Simulation summary

Crystal & Symmetry & Case & Theory & Remark & Result \\
\hline
amorphous 4:2:3 indium-gallium-zinc oxide & - & O atom (bonded to 2 In, 1 Ga and 1 Zn at 1.92 to 2.30 Å), pristine, quenched model 4 & r2SCAN with semicore states & such values missed their lab check; a learned potential made the glass & ¹⁷O quadrupolar coupling constant C_Q 1.94 MHz \\
CuAu-ordered Ga₀.₅Al₀.₅As & P4̄m2 & Sb(As), ordered compound, μi set to the pure elements & r2SCAN with HSE06 band edges & not checked against measurements & formation energy (EF = Eg/2) 0.82 eV; stable charge state q at midgap EF 0.00 e \\
a-InGaZnO₄ & - & O atom (bonded to 1 In and 2 Ga; 3.85 Å from the defect) at interstitial H (charge -1; as H on metal; nearest metals Zn at 1.6 Å, In at 2.1 Å, Zn at 2.8 Å, In at 3.0 Å and Ga at 3.3 Å) & LAK on r2SCAN geometries & such values missed their lab check; a learned potential made the glass; usually not the lowest form at this charge & ¹⁷O quadrupolar coupling constant C_Q 4.63 MHz \\
monoclinic ZrO2 & P21/c & N on O's site next to interstitial H, charge -1, spin 1/2, on the O site with 3 Zr at a mean 2.09 Å, about C1 symmetry & PBEsol on HSE06 geometries & this charge is never the stable one & total hydrogen spin population 0.01 electrons; total nitrogen spin population 0.00 electrons; total oxygen spin population 0.31 electrons; total zirconium spin population 0.68 electrons \\
polar orthorhombic ZrO₂ (space group 29) with cation-site Ca at 3.12% and compensating O vacancies on 1.56% of the O sublattice & - & biaxially strained (-2%) (001) film, one Zr₃₁CaO₆₃ special quasi-random supercell, monodomain state, direction 1 the long axis and direction 3 the polar axis, with P measured from fluorite & DFT (LDA) & not checked against measurements & second-order elastic constant C11 431 GPa; second-order elastic constant C22 382 GPa; second-order elastic constant C33 407 GPa; second-order elastic constant C23 151 GPa; second-order elastic constant C13 154 GPa; second-order elastic constant C12 211 GPa \\
gaseous RuO3 & - & name: ruthenium trioxide & ωB97X-D3(BJ) & - & harmonic wavenumber of normal mode 1 of 6 in order of increasing frequency 136 cm⁻¹; harmonic wavenumber of normal mode 2 of 6 in order of increasing frequency 327 cm⁻¹; harmonic wavenumber of normal mode 3 of 6 in order of increasing frequency 329 cm⁻¹; harmonic wavenumber of normal mode 4 of 6 in order of increasing frequency 1026 cm⁻¹; harmonic wavenumber of normal mode 5 of 6 in order of increasing frequency 1026 cm⁻¹; harmonic wavenumber of normal mode 6 of 6 in order of increasing frequency 1057 cm⁻¹ \\
bare WC(0001), ending in W & - & (dimethylamino)trimethylsilane adsorbed, cell footprint 0.88 nm² & transition-state theory on r2SCAN+rVV10 & not checked against measurements; a lower, reacted state exists & Arrhenius activation energy for molecular desorption (250 °C) 1.26 eV; base-10 logarithm of the Arrhenius A factor for non-dissociative desorption in s⁻¹ at 250 °C 19.2; decadic logarithm of the molecular desorption rate constant in s⁻¹ at 150 °C 4.2; decadic logarithm of the molecular desorption rate constant in s⁻¹ at 250 °C 7.1; decadic logarithm of the molecular desorption rate constant in s⁻¹ at 350 °C 9.0; decadic logarithm of the molecular desorption rate constant in s⁻¹ at 450 °C 10.4 \\
beta-Ga2O3 & C2/m & C on O's site next to N on O's site, charge -1, on the O site with 3 Ga at 1.84 to 1.94 Å, atom: N with 1 C at 1.56 Å and 3 Ga at 1.92 to 2.00 Å, part of the defect & PBEsol ΔSCF on r2SCAN geometries & such values missed their lab check & ΔEB(N 1s) relative to N_O (q = -1) 1.70 eV \\
RuCp2 adsorbed on bare C54-TiSi2(001) & - & non-dissociative adsorption, θ = 0.64 nm⁻² & rev-vdW-DF2 & partly dissociated, with a bond stretched by over 18%; the thin slab distorts; the surface is metastable, as it has a lower form & shortest Ru_ads–Ti_surf bond distance 2.83 Å \\
a free-standing (111) film of 4 cation layers cut from polar orthorhombic (Pca21) Hf0.5Zr0.5O2 & - & polar axis c, Hf and Zr in alternate planes, with 1 × (OH⁻ added on the positive face and H⁺ added on the negative face) per 45 Å² cell & PBEsol on r2SCAN+rVV10 geometries & not checked against measurements & surface energy σ (mean of both faces, relative to the crystal and free H2O at 0 K) 0.96 J/m2; formation energy relative to monoclinic P21/c bulk and gas-phase H₂O at 0 K 396.8 meV per cation; E(parent bulk) − E(monoclinic P21/c bulk) 55.2 meV per cation; H₂O adsorption energy per pair of charges placed on the faces, relative to the clean slab (negative if exothermic) -2.023 eV \\
amorphous SiO2 of low density & - & reaction Si-O + HF → Si-F + H-O of one molecule with one Si-O bond, mean over 3 typical bonds & r2SCAN on r2SCAN+rVV10 geometries & barely checked against measurements; the glass is a bond-switching model; probably about 0.2 eV too low, to judge by coupled cluster on molecules; at some sites the attacked bond doesn't fully break & transition-state energy relative to the gas-phase molecule and pristine glass 1.04 eV; transition-state energy above the molecule's lowest state beside the bond 1.24 eV \\
initially bare Ge(100), with buckled dimers (p(2×2)), after adsorbing 18.8 O per nm² & - & 1.28 nm² cell & HSE06//r2SCAN+rVV10 & a rebuilt layer, which a real surface needn't reach; r2SCAN+rVV10 missed its lab check on level shifts & highest occupied state of the slab relative to the vacuum level -6.36 eV; absolute conduction band edge energy of the slab (vacuum scale) -4.47 eV \\